Computed values

formula; case; theory; remark; result
the aqueous cleavage of the B-O bond of B(OH)2-OSi(OH)3 (a cluster model of borosilicate glass) by F⁻; 2 further explicit waters, etchant at 1 mol/L, associative path; DLPNO-CCSD(T)/CBS//B3LYP-D4 plus ωB97M-V/SMD solvation; this method missed its lab check; "Gibbs energy barrier at 25 °C (largest rise from the reactants or any minimum reached first) 73.8 kJ/mol; log10 of the Eyring rate per bond in s⁻¹ (25 °C, 1 mol/L of etchant) -0.1"
water attack on the SiN_x model cluster SiF3-N(SiH3)2 in the aqueous phase with rupture of the Si–N bond; etchant at 1 mol/L, no additional explicit waters, associative path; ωB97M-V/SMD//B3LYP-D4; "this method missed its lab check; ωB97M-V's Si-N barriers are far below those from measured etch rates"; "Gibbs energy barrier at 25 °C (largest rise from the reactants or any minimum reached first) 113.9 kJ/mol; log10 of the Eyring rate per bond in s⁻¹ (25 °C, in pure water) -7.2"
Hf–O bond cleavage in Hf(OH)3-OHf(OH)3 (a cluster model of HfO2) by H3PO4 in aqueous solution; 1 further explicit water, etchant at 1 mol/L, an alternative to the lowest path found, a path on which the metal first binds the new group; ωB97M-V/SMD//B3LYP-D4; "this method missed its lab check; the metal has fewer neighbors than in many solids, so may react far more easily than its film; the metal may hold too few waters; ωB97M-V's barriers on metals are below measured ones; forms with a further bridge, which can be much lower, were left out"; Gibbs energy barrier at 25 °C (largest rise from the reactants or any minimum reached first) 59.7 kJ/mol
SiF3–CH3 + F⁻(aq) (Si–C cleavage, low-k OSG cluster model); associative pathway, 6 additional explicit waters, etchant concentration 1 mol/L; r2SCAN-D4/SMD//B3LYP-D4; this method missed its lab check; "Gibbs energy barrier at 25 °C (largest rise from the reactants or any minimum reached first) 108.0 kJ/mol; log10 of the Eyring rate per bond in s⁻¹ (25 °C, 1 mol/L of etchant) -6.1"
the aqueous cleavage of the Al-N bond of AlCl2(H2O)-NHAl(OH)2(H2O) (a cluster model of AlN) by HF with H3O⁺; 3 further explicit waters, etchant at 1 mol/L, its parts already together, a path on which the metal first binds the new group; LC-ωPBE-D3(BJ)/SMD//B3LYP-D4; "this method missed its lab check; the metal has fewer neighbors than in many solids, so may react far more easily than its film; the metal may hold too few waters; ωB97M-V's barriers on metals are below measured ones; forms with a further bridge, which can be much lower, were left out"; "Gibbs energy barrier at 25 °C (largest rise from the reactants or any minimum reached first) 61.3 kJ/mol; log10 of the Eyring rate per bond in s⁻¹ (25 °C, 1 mol/L of preassociated etchant) 2.0"
the aqueous oxidation of the Si-Si bond of SiH2-SiH2 in the ring SiH2(SiH2)5 (a cluster model of amorphous silicon) by H2O2; 3 further explicit waters, etchant at 1 mol/L, an alternative to the lowest path found, multistep oxidation; PBE0-D3(BJ)/SMD//B3LYP-D4; this method missed its lab check; Gibbs energy barrier at 25 °C (largest rise from the reactants or any minimum reached first) 117.4 kJ/mol
NH3-mediated Si–N bond hydrolysis in Si(CH2SiH3)(OH)2–NHSiH3 (SiCN cluster model) in water; associative pathway, 3 additional explicit waters, etchant concentration 1 mol/L; LC-ωPBE-D3(BJ)/SMD//B3LYP-D4; "this method missed its lab check; ωB97M-V's Si-N barriers are far below those from measured etch rates"; "Gibbs energy barrier at 25 °C (largest rise from the reactants or any minimum reached first) 72.1 kJ/mol; log10 of the Eyring rate per bond in s⁻¹ (25 °C, 1 mol/L of etchant) 0.2"
attack of HF(aq) that breaks the Si–N bond of Si(NH2)2(OH)-NHSiH3 (a cluster representing silicon nitride); no additional explicit waters, 1 M etchant, associative alternative to the lowest path found; PBE0-D3(BJ)/SMD//B3LYP-D4; "this method missed its lab check; ωB97M-V's Si-N barriers are far below those from measured etch rates"; Gibbs energy barrier at 25 °C (largest rise from the reactants or any minimum reached first) 118.6 kJ/mol
the aqueous oxidation of the Si-Si bond of Si(OH)-Si at a corner of a ten-atom cage cut from silicon and capped with H, as on a (111) face (a cluster model of silicon) by peracetic acid with HF; 3 further explicit waters, etchant at 1 mol/L, its parts already together, an alternative to the lowest path found, one-step oxidation; ωB97M-V/SMD//B3LYP-D4; this method missed its lab check; Gibbs energy barrier at 25 °C (largest rise from the reactants or any minimum reached first) 95.2 kJ/mol
aqueous cleavage of the Si-N bond of SiCl(OH)2-NHSiH3 (a cluster model of nitride with leftover Cl) by two HF; 1 M pre-complexed etchant, +3 explicit H2O, associative route; r2SCAN-D4/SMD//B3LYP-D4; "this method missed its lab check; ωB97M-V's Si-N barriers are far below those from measured etch rates"; "Gibbs energy barrier at 25 °C (largest rise from the reactants or any minimum reached first) 43.9 kJ/mol; log10 of the Eyring rate per bond in s⁻¹ (25 °C, 1 mol/L of preassociated etchant) 5.1"
Sc–N bond cleavage in ScCl2(H2O)-NHSc(OH)2(H2O) (a cluster model of ScN) by HF in aqueous solution; extra explicit waters: 3, etchant: 1 M, path: new group binds to the metal first; ωB97M-V/SMD//B3LYP-D4; "this method missed its lab check; the metal has fewer neighbors than in many solids, so may react far more easily than its film; the metal may hold too few waters; ωB97M-V's barriers on metals are below measured ones; forms with a further bridge, which can be much lower, were left out"; "Gibbs energy barrier at 25 °C (largest rise from the reactants or any minimum reached first) 71.9 kJ/mol; log10 of the Eyring rate per bond in s⁻¹ (25 °C, 1 mol/L of etchant) 0.2"
aqueous oxidation of the Si-Si bond of SiH-Si at a corner of a ten-atom cage cut from silicon and capped with H, as on a (111) face (a cluster model of silicon) by H2O2 with F⁻; 3 additional explicit water molecules, 1 M preassociated etchant, stepwise oxidation; ωB97M-V/SMD//B3LYP-D4; this method missed its lab check; "Gibbs energy barrier at 25 °C (largest rise from the reactants or any minimum reached first) 103.1 kJ/mol; log10 of the Eyring rate per bond in s⁻¹ (25 °C, 1 mol/L of preassociated etchant) -5.3"
aqueous cleavage of the Ge-Ge bond of GeH3-GeH3 (a cluster model of germanium) by water (helped by H3PO4); 3 additional explicit water molecules, 1 M etchant, direct pathway without an adduct, not the lowest path found; ωB97M-V/SMD//B3LYP-D4; "this method missed its lab check; ωB97M-V's barriers for Ge and SiGe are far above those from measured etch rates"; Gibbs energy barrier at 25 °C (largest rise from the reactants or any minimum reached first) 183.7 kJ/mol
the aqueous cleavage of the Si-O bond of Si(NH2)(OH)2-OSiH3 (a cluster model of silicon oxynitride) by H3PO4 with H3O⁺; 3 further explicit waters, etchant at 1 mol/L, its parts already together, associative path; ωB97M-V/C-PCM//B3LYP-D4; "this method missed its lab check; B3LYP-D4 and ωB97M-V disagree, so the saddle may be misplaced"; "Gibbs energy barrier at 25 °C (largest rise from the reactants or any minimum reached first) 39.9 kJ/mol; log10 of the Eyring rate per bond in s⁻¹ (25 °C, 1 mol/L of preassociated etchant) 5.8"
reaction of HF(aq) with the low-k SiOCH model cluster Si(OH)3-CH3 that cleaves the Si–C bond; 6 further explicit waters, etchant at 1 mol/L, a second alternative to the lowest path found, dissociative path; ωB97M-V/C-PCM//B3LYP-D4; "this method missed its lab check; rough, as a constrained structure stands in for a saddle"; Gibbs energy barrier at 25 °C (largest rise from the reactants or any minimum reached first) 183.0 kJ/mol
Al–N bond cleavage in Al(OH)2(H2O)-NH2 (a cluster model of AlN) by HBr in aqueous solution; via initial addition of the incoming ligand to the metal, 1 M etchant as a preformed complex, 3 added explicit waters; ωB97M-V/SMD//B3LYP-D4; "this method missed its lab check; the metal has fewer neighbors than in many solids, so may react far more easily than its film; the metal may hold too few waters; ωB97M-V's barriers on metals are below measured ones"; "Gibbs energy barrier at 25 °C (largest rise from the reactants or any minimum reached first) 55.9 kJ/mol; log10 of the Eyring rate per bond in s⁻¹ (25 °C, 1 mol/L of preassociated etchant) 3.0"
H2PO4⁻-mediated Ti–O bond scission in the TiO2 model cluster Ti(OH)3-OTi(OH)3 in water; extra explicit waters: 3, etchant: 1 M, path: new group binds to the metal first; ωB97M-V/SMD//B3LYP-D4; "this method missed its lab check; the metal has fewer neighbors than in many solids, so may react far more easily than its film; the metal may hold too few waters; ωB97M-V's barriers on metals are below measured ones; forms with a further bridge, which can be much lower, were left out"; "Gibbs energy barrier at 25 °C (largest rise from the reactants or any minimum reached first, even off the path) 50.9 kJ/mol; log10 of the Eyring rate per bond in s⁻¹ (25 °C, 1 mol/L of etchant) 3.9"
the aqueous oxidation of the Si-Si bond of SiH2F-SiH3 (a cluster model of silicon) by H2O2 with NH3; 3 further explicit waters, etchant at 1 mol/L, its parts already together, an alternative to the lowest path found, multistep oxidation; r2SCAN-D4/SMD//B3LYP-D4; this method missed its lab check; Gibbs energy barrier at 25 °C (largest rise from the reactants or any minimum reached first) 20.5 kJ/mol
Si-Si bond cleavage in Si(SiH3)2(OH)-SiH3 (a cluster model of silicon) by NH3 in aqueous solution; associative pathway, 3 additional explicit waters, etchant concentration 1 mol/L; ωB97M-V/SMD//B3LYP-D4; "this method missed its lab check; rough, as its top isn't a saddle"; "Gibbs energy barrier at 25 °C (largest rise from the reactants or any minimum reached first) 117.1 kJ/mol; log10 of the Eyring rate per bond in s⁻¹ (25 °C, 1 mol/L of etchant) -7.7; log10 of the second-order Eyring rate constant per bond in L mol⁻¹ s⁻¹ (25 °C, dilute limit) -7.7"
Si(CH3)(OH)2–OSi(OH)3 + H3PO4·H3O⁺ (aqueous Si–O cleavage, low-k OSG cluster model); 3 additional explicit water molecules, 1 M preassociated etchant, alternative associative pathway, not the lowest path found; ωB97M-V/SMD//B3LYP-D4; this method missed its lab check; Gibbs energy barrier at 25 °C (largest rise from the reactants or any minimum reached first) 81.6 kJ/mol
NH2O⁻-induced Si–Si cleavage of SiH2(OH)-SiH3 in water (cluster model for Si); 3 extra explicit H2O, [etchant] = 1 M, associative alternative to the lowest pathway found; ωB97M-V/SMD//B3LYP-D4; this method missed its lab check; Gibbs energy barrier at 25 °C (largest rise from the reactants or any minimum reached first) 28.7 kJ/mol
Si-Si bond oxidation step in aqueous H2SO5 for Si(OH)2-Si on a (100)-like edge of a ten-atom cage cluster cut from bulk Si and terminated with H; 3 additional explicit water molecules, 1 M preassociated etchant, stepwise oxidation; LC-ωPBE-D3(BJ)/SMD//B3LYP-D4; this method missed its lab check; "Gibbs energy barrier at 25 °C (largest rise from the reactants or any minimum reached first) 95.6 kJ/mol; log10 of the Eyring rate per bond in s⁻¹ (25 °C, 1 mol/L of preassociated etchant) -4.0"
wet-etch cleavage of the Si–O linkage of the Si cluster Si(SiH3)3–OH by water in aqueous medium; +3 explicit H2O, pure H2O, associative; ωB97M-V/SMD//B3LYP-D4; this method missed its lab check; "Gibbs energy barrier at 25 °C (largest rise from the reactants or any minimum reached first) 100.8 kJ/mol; log10 of the Eyring rate per bond in s⁻¹ (25 °C, in pure water) -4.9"
the aqueous cleavage of the Si-O bond of Si(CH2CH2CF3)(OH)2-OSiH3 (a cluster model of a low-k film or a silane's monolayer) by H3PO4; 3 further explicit waters, etchant at 1 mol/L, associative path; r2SCAN-D4/SMD//B3LYP-D4; "this method missed its lab check; a lower path may exist"; "Gibbs energy barrier at 25 °C (largest rise from the reactants or any minimum reached first) 72.3 kJ/mol; log10 of the Eyring rate per bond in s⁻¹ (25 °C, 1 mol/L of etchant) 0.1"
Si–N bond scission by aqueous HF/HCl in the SiN_x model cluster Si(NH2)2(OH)-N(SiH3)2; 3 additional explicit water molecules, 1 M preassociated etchant, alternative associative pathway, not the lowest path found; r2SCAN-D4/SMD//B3LYP-D4; "this method missed its lab check; ωB97M-V's Si-N barriers are far below those from measured etch rates"; Gibbs energy barrier at 25 °C (largest rise from the reactants or any minimum reached first) 51.8 kJ/mol
oxidation of the silicon model compound SiH(SiH3)2–H at the Si–H bond with HO2⁻ in water; extra explicit H2O: 4, etchant: 1 mol/L, reaction type: multistep oxidation; LC-ωPBE-D3(BJ)/SMD//B3LYP-D4; this method missed its lab check; "Gibbs energy barrier at 25 °C (largest rise from the reactants or any minimum reached first) 105.8 kJ/mol; log10 of the Eyring rate per bond in s⁻¹ (25 °C, 1 mol/L of etchant) -5.7"
the aqueous cleavage of the W-O bond of WO2(OH)-OWO2OH (a cluster model of WO3) by F⁻; 3 further explicit waters, etchant at 1 mol/L, a path on which the metal first binds the new group; DLPNO-CCSD(T)/CBS//B3LYP-D4 plus ωB97M-V/SMD solvation; "this method missed its lab check; rough, as its top isn't a saddle; the metal has fewer neighbors than in many solids, so may react far more easily than its film; the metal may hold too few waters; ωB97M-V's barriers on metals are below measured ones; forms with a further bridge, which can be much lower, were left out"; "Gibbs energy barrier at 25 °C (largest rise from the reactants or any minimum reached first) 47.7 kJ/mol; log10 of the Eyring rate per bond in s⁻¹ (25 °C, 1 mol/L of etchant) 4.4"
the aqueous cleavage of the Si-N bond of Si(OH)3-NHSiH3 (a cluster model of silicon nitride) by OH⁻; 2 further explicit waters, etchant at 1 mol/L, associative path; LC-ωPBE-D3(BJ)/SMD//B3LYP-D4; "this method missed its lab check; ωB97M-V's Si-N barriers are far below those from measured etch rates"; "Gibbs energy barrier at 25 °C (largest rise from the reactants or any minimum reached first) 53.1 kJ/mol; log10 of the Eyring rate per bond in s⁻¹ (25 °C, 1 mol/L of etchant) 3.5"
aqueous H2O2 oxidation, with HF participating, of the Si–Ge bond in a cluster mimicking SiGe (SiH(GeH3)2-GeH3); explicit solvation +3 H2O, 1 M etchant, components pre-bound, alternative to the lowest path located, one-step oxidation; PBE0-D3(BJ)/SMD//B3LYP-D4; "this method missed its lab check; ωB97M-V's barriers for Ge and SiGe are far above those from measured etch rates"; Gibbs energy barrier at 25 °C (largest rise from the reactants or any minimum reached first) 121.0 kJ/mol
Mo–O bond cleavage in MoO2(OH)-OMoO2OH (a cluster model of MoO3) by H3PO4 in aqueous solution; no further explicit waters, etchant at 1 mol/L, an alternative to the lowest path found, a path on which the metal first binds the new group; ωB97M-V/C-PCM//B3LYP-D4; "this method missed its lab check; the metal has fewer neighbors than in many solids, so may react far more easily than its film; the metal may hold too few waters; ωB97M-V's barriers on metals are below measured ones; forms with a further bridge, which can be much lower, were left out"; Gibbs energy barrier at 25 °C (largest rise from the reactants or any minimum reached first) 42.1 kJ/mol
the aqueous oxidation of the Si-H bond of Si(SiH3)(OH)2-H (a cluster model of silicon) by H2O2 with F⁻; 3 further explicit waters, etchant at 1 mol/L, its parts already together, an alternative to the lowest path found, multistep oxidation; PBE0-D3(BJ)/SMD//B3LYP-D4; this method missed its lab check; Gibbs energy barrier at 25 °C (largest rise from the reactants or any minimum reached first) 89.9 kJ/mol
H3O⁺-mediated Al–N bond hydrolysis in AlCl2(H2O)–NHAl(OH)2(H2O) (AlN cluster model) in aqueous solution; 3 more waters included explicitly, 1 mol dm⁻³ etchant, proceeds by hydrolysis; LC-ωPBE-D3(BJ)/SMD//B3LYP-D4; "this method missed its lab check; the metal has fewer neighbors than in many solids, so may react far more easily than its film; the metal may hold too few waters; ωB97M-V's barriers on metals are below measured ones; forms with a further bridge, which can be much lower, were left out"; "Gibbs energy barrier at 25 °C (largest rise from the reactants or any minimum reached first) 48.8 kJ/mol; log10 of the Eyring rate per bond in s⁻¹ (25 °C, 1 mol/L of etchant) 4.2"